Computed values

gas-phase reaction AlH(CH3)2 → Al(CH3) + CH4 / rev-vdW-DF2//PBE0-D3(BJ) (remark: not checked against measurements) / reaction enthalpy at 298 K: 94.6 kJ/mol
bare GaAs(110), etch step Cl2(g) → Cl (on 1 As) + Cl (on 1 Ga) (Cl2 breaking its Cl-Cl bond), 1.35 nm² cell / r2SCAN+rVV10 / Bader charge of the reacting Ga atom at the transition state: 0.84 e / Bader charge of the reacting As atom at the transition state: -0.52 e
isolated system of one neutral carbon atom and one neutral krypton atom, lowest-lying state found, measured from the free-atom dissociation limit / scalar-relativistic r2SCAN (remark: not checked against measurements) / interaction energy (1.5 Å apart): 4.213 eV / interaction energy (1.6 Å apart): 2.633 eV / interaction energy (1.8 Å apart): 0.957 eV / interaction energy (2 Å apart): 0.241 eV / interaction energy (2.2 Å apart): -0.045 eV / interaction energy (2.4 Å apart): -0.131 eV
CHNH2(ads) → CHNH(ads) + H(ads) on the Ni(111) surface / harmonic transition-state theory on RPBE//rev-vdW-DF2 / log10 of the forward rate constant in s⁻¹ (200 °C): 5.1 / log10 of the forward rate constant in s⁻¹ (300 °C): 6.6 / log10 of the forward rate constant in s⁻¹ (400 °C): 7.7 / log10 of the backward rate constant in s⁻¹ (300 °C, per site at unit coverages): 3.4
MoCl* → Mo* + Cl* on Si-precovered Mo(110) (14.3 Si/nm²), cell cross-section 1.12 nm^2 / optB88-vdW//rev-vdW-DF2 (remark: the same calculation in rev-vdW-DF2 missed its lab check on clean surfaces' barriers; the surface itself rearranges; the barrier may be too high, as the path starts above the reactants' lowest state) / activation barrier from the adsorbed reactant: 0.66 eV / reverse activation barrier from the separately adsorbed products: 0.54 eV
TiN(111), with a full layer of NH in the places of the next N, reaction N-H* + MoCl5 → N-MoCl4* + HCl, 0.93 nm² cell / rev-vdW-DF2//r2SCAN+rVV10 (remark: r2SCAN+rVV10 missed its lab check on barriers; a lower path may exist) / transition-state energy (relative to the separated reactants): -0.32 eV
low-density a-InGaZnO4 (ρ = 5.24 g/cm³), O atom (neighbours Ga at 1.84 Å (which has 4 O), Ga at 1.89 Å (4 O), Zn at 2.01 Å (5 O); 2.53 Å from the defect) at an O vacancy holding one H (charge -1; as H on metal; the missing O was bonded to 2 In and 1 Ga; nearest metals In at 1.6 Å, In at 2.0 Å, In at 2.9 Å, In at 3.5 Å and Ga at 3.5 Å) / r2SCAN (remark: such values missed their lab check; a learned potential made the glass; metals trap two of the electrons, and in HSE06 such forms are almost never as stable as charge +1) / quadrupole coupling C_Q of ¹⁷O: 4.70 MHz / field-gradient asymmetry η: 0.42
Ni_6 on tetragonal W2N (β-Mo2N type), clean (001) surface, lowest-energy geometry found, no chemical reaction with the support / r2SCAN+rVV10 (remark: this method missed its lab check; rests on an intact structure that is metastable against reacting with the surface; the slab's magnetism may be an artefact; the surface is metastable, as it has a lower form; the flat form isn't level) / binding energy per atom against isolated adatoms (positive if bound): 0.11 eV / energy to detach one atom as an isolated adatom: 0.00 eV / energy per atom relative to the bulk metal: 0.24 eV / binding energy per atom against free atoms (positive if bound): 4.60 eV / energy to split into adsorbed clusters of 4 and 2 atoms: 0.94 eV / energy to split into adsorbed clusters of 3 and 3 atoms: 0.26 eV
monoclinic Hf0.5Zr0.5O2, space group P21/c, with Ti substituted on 25% of the cation sublattice, zero stress, one Hf12Zr12Ti8O64 special quasirandom structure (SQS) / r2SCAN+rVV10 / mean Born effective charge of Ti: 5.13 e / mean Born effective charge of Hf: 5.29 e / mean Born effective charge of Zr: 5.36 e / mean Born effective charge of O: -2.64 e
ZnSe (zinc monoselenide) (F-43m, No. 216), (111) coherent twin boundary, rotation twin, 3% tensile strain normal to the plane, including the work done against that constant stress / HSE06 on r2SCAN geometries (remark: not checked against measurements) / fault energy: 4.2 mJ/m²
an isolated pair of neutral I and Ir atoms, lowest electronic state found, relative to the separate atoms / scalar-relativistic MP2 (remark: not checked against measurements; lacks spin-orbit coupling, which matters here) / interaction energy (1.2 Å apart): 136.5 eV / interaction energy (1.3 Å apart): 87.38 eV / interaction energy (1.4 Å apart): 54.84 eV / interaction energy (1.5 Å apart): 33.79 eV / interaction energy (1.6 Å apart): 20.14 eV / interaction energy (1.8 Å apart): 5.675 eV
rearranged hexagonal La2O3(0001) surface, hydroxylated with OH groups, with 10.0 Br/nm² substituted one-for-one for OH, reaction OH(surface) + HBr(g) → Br(surface) + H2O(g), 1.20 nm^2 surface supercell / HSE06//r2SCAN+rVV10 (remark: not checked against measurements; a rebuilt layer, which a real surface needn't reach) / mean reaction energy (from zero up to this coverage): -0.87 eV / mean reaction energy (from 7.5 per nm² up to this coverage): -0.65 eV
α-Al2O3 (R-3c), Gd on Al's site, neutral, 1e20 defects/cm³, averaged over directions / HSE06 (partly with r2SCAN force constants) + T-matrix and Boltzmann transport (remark: the same calculation in r2SCAN missed its lab check; may not be converged in the phonon mesh) / lattice thermal conductivity at 200 K: 35.9 W/(m K) / lattice thermal conductivity at 400 K: 18.7 W/(m K) / lattice thermal conductivity at 600 K: 13.2 W/(m K)
vacancy of Se beside a vacancy of Se across the layer in free-standing monolayer 2H-WSe2 / rev-vdW-DF2 / most stable charge with Fermi level in mid gap: 0.00 e
Cu(C6H5O7)(OH)(H2O)²⁻ (aq), distorted square pyramidal, doublet, ligand bound by 1 alcohol OH and 2 carboxyl O, protonated at coordinated alcohol O; ligand, in any protonation state: citrate / B3LYP-D4/C-PCM with no outer waters / shortest bond length from Cu to the ligand's carboxyl O: 1.980 Å / longest bond length from Cu to the ligand's carboxyl O: 2.011 Å / bond length from Cu to the ligand's alcohol OH: 2.283 Å / bond length from Cu to hydroxide: 1.896 Å / bond length from Cu to water: 2.085 Å
hydrogenated a-SiCN containing 39 atom % H (Si36N22C28H54 supercell), one HCl molecule, lowest-energy site in one cell, centered 2.37 Å from the nearest atom of the pristine glass, shortest contact H–N 2.00 Å / PBE0-D3(BJ) on r2SCAN+rVV10 geometries (remark: not checked against measurements; the glass is a bond-switching model; for the intact gas, which may also react with the glass) / solution energy (from the free gas, negative if bound): -0.39 eV
fluorinated monoclinic HfO2(-111), with 18.3 F per nm², one impact of a neutral 25 eV Ar atom, incident along the normal, aimed at a point 0.1 Å from the highest atom, which is F, on a line that passes 0.08 Å from F 1.8 Å above the top and 0.69 Å from Hf at the top, slab at 0 K, at the moment of the greatest force on the projectile / PBEsol on r2SCAN geometries (remark: not checked against measurements; one trajectory, not a mean) / potential energy (relative to the slab at rest and the projectile far away): 11.57 eV
N_O defect in a-In-Zn-O (In/Zn = 1/2), O site originally coordinated by Zn (1.96 Å) and three In (2.22, 2.23, 2.26 Å), EF at the CBM, referenced to ½N2 and ½O2 / r2SCAN (remark: a learned potential made the glass; not checked against measurements, and a related check on crystals missed; a single hole may be bound too weakly; one site in one model) / formation energy (charge 0): 4.71 eV
Ni3In2S2 (R-3m), r2SCAN structure / PBEsol / product ρλ of resistivity and mean free path (constant mean free path, along a): 17.2 ×10⁻¹⁶ Ω m² / product ρλ of resistivity and mean free path (constant mean free path, along c): 34.8 ×10⁻¹⁶ Ω m² / product ρλ of resistivity and mean free path (constant mean free path, from the conductivity's mean over directions): 20.7 ×10⁻¹⁶ Ω m²
the aqueous cleavage of the Si-O bond of SiF3-OSi(OH)3 (a cluster model of SiO2) by HCl, 3 further explicit waters, etchant at 1 mol/L, its parts already together, associative path / LC-ωPBE-D3(BJ)/SMD//B3LYP-D4 (remark: this method missed its lab check) / Gibbs energy of the reactant complex relative to the separated reactants (25 °C): 17.4 kJ/mol / Gibbs energy of the first transition state relative to the separated reactants (Si-Cl forms and Si-O forms, 25 °C): 74.0 kJ/mol / Gibbs energy of the first intermediate relative to the separated reactants (adduct, 25 °C): 47.7 kJ/mol / Gibbs energy of the second intermediate relative to the separated reactants (adduct, 25 °C): 45.3 kJ/mol / Gibbs energy of the third transition state relative to the separated reactants (Si-O breaks, 25 °C): 67.8 kJ/mol / Gibbs energy of the product complex relative to the separated reactants (25 °C): 54.3 kJ/mol
wurtzite AlN with Sc on 20.8% of the cation sites, stress-free, one quasi-random Al38Sc10N48 cell, single domain / r2SCAN+rVV10 / clamped-ion piezoelectric constant e33: -0.50 C/m² / internal-strain part of the piezoelectric constant e33: 2.56 C/m² / clamped-ion elastic constant C33: 402 GPa
anatase TiO2, (100) film at +1% biaxial strain, space group Imma / r2SCAN+rVV10 (remark: not checked against measurements) / strain energy relative to the stress-free cell: 6.6 meV per formula unit / mean in-plane stress (positive if tensile): 2.9 GPa
wurtzite ZnO with Na on 25% of the cation sites and Ga on 25% of the cation sites, stress-free, one quasi-random Zn24Na12Ga12O48 cell / r2SCAN+rVV10 / mean Bader charge of Zn: 1.28 e / mean Bader charge of Na: 0.86 e / mean Bader charge of Ga: 1.89 e / mean Bader charge of O: -1.33 e
hydroxylated monoclinic ZrO2(-111), with 4.5 bridging OH per nm², carrying the product of O-H* + MoO2Cl2 → O-MoO2Cl* + HCl, reaction MoO2Cl* + H2 → MoHOCl(OH)*, simulation cell cross-section 1.33 nm² / r2SCAN+rVV10 (remark: the precursor's own reaction is doubtful) / length of the new H-O bond in the product: 0.96 Å / length of the new Mo-H bond in the product: 1.69 Å